Simulation summary

1. CaMgC4 in Cmmm: HSE (remark: doubtful: it includes the strain energy of another functional's geometry) energy of mixing from MgC2 and CaC2 in the P42/mnm structure 10.20 meV/atom